Simulation summary

According to LDA, Tl2ZrCl4IBr in Cm has a computed bandgap energy of 2.43 eV.
At the LDA level, W4AlB in I422 shows a computed bandgap energy of 0.00 eV.
At the HSE06@PBE level, InGaP2 in P3m1 (at 0.5 GPa) shows a computed bandgap energy of 1.44 eV. When InGaP2 (phase not stated) at ambient pressure is measured, the band gap is 1.8 eV.
According to HSE06, ordered Hf0.75Ti0.25O2 in C2/m (on the lattice of Hf3ZrO8) has a computed bandgap energy of 4.02 eV.
According to DD-RSH-CAM, ordered In0.75Al0.25Sb in I-42m has a computed bandgap energy of 0.60 eV.
According to DD-PBE0+SOC, ZnTeO4 in P2/c has a computed bandgap energy of 3.53 eV.
At the rVV10 level, galena (PbS) in Fm-3m (+3% uniaxial strain along [110], other dimensions held) shows a computed bandgap energy of 0.39 eV. In experiments on unstrained PbS (Fm-3m), the band gap is 0.41 eV (direct).
According to WC, V2CGe in P63/mmc (+1.12% shear strain between [1-100] and [11-20]) has a computed bandgap energy of 0.00 eV. Experiment gives unstrained V2CGe (MAX phase, P63/mmc) a band gap of 0 eV (a metal, no gap).
According to HSE06+D3(BJ), Hf2ZrS4Se2 in Cm has a computed bandgap energy of 1.25 eV.
At the WC level, Sc3HfN4 in Cmmm shows a computed bandgap energy of 0.00 eV.
According to HISS+SOC, Ir3Ga2B in Pmm2 has a computed bandgap energy of 0.00 eV.
According to HSE06, TlNbOBr4 in C2 (+3.6% shear strain between [010] and [100]) has a computed bandgap energy of 1.78 eV.